DFT results

## tetragonal Ir₅ZnAl₄ (space group P4/mmm)
r2SCAN meta-GGA results
rigidity modulus: 137 GPa
modulus of elasticity: 346 GPa
Poisson's ratio: 0.27
D_calc: 14 g/cm3
bulk modulus B: 248 GPa
A^U: 0.01

## monoclinic Y₆Sb₃As₂Te (space group C2/m)
r2SCAN+rVV10 results
Y 4d partial density of states at the Fermi level per eV per Y atom: 0.29
Sb 5s partial density of states at the Fermi level per eV per Sb atom: 0.001
Sb 5p partial density of states at the Fermi level per eV per Sb atom: 0.061
As 4s partial density of states at the Fermi level per eV per As atom: 0.001
As 4p partial density of states at the Fermi level per eV per As atom: 0.044
Te 5s partial density of states at the Fermi level per eV per Te atom: 0.002

## tetragonal ordered In₀.₇₅Ga₀.₂₅ (space group P4/mmm)
r2SCAN meta-GGA results
cell volume per atom: 24.2 Å³ per atom

## orthorhombic Y₃AlSe₆ (space group Cmc2₁)
r2SCAN+rVV10 shifted to the HSE06 gap results
refractive index n (λ → ∞): 2.55
ε_∞: 6.51
real part of the complex refractive index at 589 nm: 2.73
long-wavelength birefringence: 0.061
birefringence at 589 nm: 0.085
lowest photon energy with direct absorption coefficient α_dir ≥ 1 μm⁻¹: 2.82 eV